Within HSEsol, the (100) surface of VGeSb in P4/nmm (7.2 Å film) is found to have a work function Φ of 4.29 eV. Within PBEsol, LaYO₄ in Cm is found to have a bulk elastic modulus of 142 GPa. Within BLYP, the (111) surface of YbPb3 in Pm-3m (5.6 Å film) (remark: doubtful) is found to have a DOS near E_F (about ±0.2 eV) of 0.628 states/eV per atom. Within r2SCAN, NdNi2B2C in I4/mmm is found to have a largest local magnetic moment (spin contribution) of 2.686 Bohr magnetons. La₂IrGe₃ in P6/mmm was studied in HSE06, where its DOS near E_F (about ±0.4 eV) equals 0.337 states/eV per atom. Cd₅Se₃Te₂ (010) in R3m (slab thickness = 6.6 Å) was studied in r2SCAN, where its electron affinity equals 3.88 eV. Ag substituting for Cd in MgCd2O3 in Cmc21 (1 in 12) was studied in PBEsol, where its lattice parameter along the a axis equals 10.54 angstrom, its unit-cell parameter b equals 6.141 angstrom, its lattice parameter c equals 5.340 angstrom, its average distance from the impurity site to the 4 nearest atoms equals 2.235 angstrom and its atomic volume change ΔΩ/Ω_0 equals -0.770 %. A substitutional K impurity at the Ba site in Ba₃Ga₃Si₂NbO₁₄ in P321 (1/6 substitution) was studied in HSE06, where its calculated widest DOS gap near the Fermi level E_F equals 3.516 eV, its calculated occupied-unoccupied gap equals 1.718 eV, its total spin moment per cell equals 1 Bohr magnetons and its largest local magnetic moment (spin contribution) equals 0.462 Bohr magnetons. La substituting for Sc in ScNiZn4 in Pmma (1 in 4) was studied in N12, where its DOS near E_F (about ±0.4 eV) equals 0.533 states/eV per atom. ZrTi₅C₆ (010) in C2/m (slab thickness = 13.9 Å) was studied in HSE06, where its DOS near E_F (about ±0.2 eV) equals 0.206 states/eV per atom. A neutral Ta-on-Nb antisite in TaNbAs₂ in Imm2 (36-atom supercell at -2.4% (001) epitaxial strain, {001} in tetragonal indexing) was studied in HSE06, where its calculated occupied-unoccupied gap equals 0.000 eV. Within PBEsol, a substitutional Ga impurity at the Al site in cubic Laves phase LaAl₂ (1/16 substitution) is found to have a substitution energy E_sub of -0.21 eV. A substitutional Si impurity at the N site (site 1 of 3) in AlSc₄N₅ in R-3m (doped with 6.67% silicon) was studied in PBEsol, where its calculated widest DOS gap near the Fermi level E_F equals 0.234 eV and its calculated occupied-unoccupied gap equals 0.000 eV. Within HISS, ZrCo₄Pd in F-43m is found to have a DOS near E_F (about ±0.4 eV) of 0.320 states/eV per atom, a spin polarisation near the Fermi level of -6.31 % and a largest local magnetic moment (spin contribution) of 1.918 Bohr magnetons. Y₂ScGe₂ (100) in P4/mbm (slab thickness = 3.6 Å) was studied in PBEsol, where its work function Φ equals 3.10 eV. Mg₄SiGe in P4/mmm was studied in HSE06, where its ΔH_mix relative to Mg₂Ge (Fm-3m) and Mg₂Si (Fm-3m) equals 0.171 meV per atom. A substitutional Sn impurity at the In site (site 1 of 3) in In₅GaSb₆ in Pmm2 (1/20 substitution) was studied in HSE06 (remark: doubtful: it includes the strain energy of another functional's geometry), where its substitution energy E_sub equals 0.88 eV. The (010) surface of Y5ScN6 in C2/m (15.3 Å film) was studied in PBEsol (remark: doubtful), where its work function Φ equals 2.54 eV. CaIrInGa₂Al (001) in Pmma (slab thickness = 21.3 Å) was studied in OFR2, where its DOS near E_F (about ±0.2 eV) equals 0.387 states/eV per atom. Within MACE-MPA-0 (machine-learned potential), VZrCN in R-3m (remark: without LO-TO splitting) is found to have a top zone-centre optical mode of 589 cm⁻¹. Within MS0, AgIn₃ in Pm-3m (remark: doubtful) is found to have a DOS near E_F (about ±0.4 eV) of 0.387 states/eV per atom. Na₂PbMnCl₆ in R3 was studied in DD-RSH-CAM, where its calculated widest DOS gap near the Fermi level E_F equals 6.053 eV, its calculated occupied-unoccupied gap equals 6.053 eV and its largest local magnetic moment (spin contribution) equals 4.706 Bohr magnetons. Within HISS, SrHOI (010) in Pnma (slab thickness = 10.5 Å) (remark: doubtful: it includes the strain energy of another functional's geometry) is found to have a surface energy σ of 0.45 J m⁻². A slab model of the (001) surface of CrAl₂ (≈12 Å thick, Al → In substitution at the outermost Al sites) was studied in HSE06, where its magnetization M equals 1.12 μB/atom.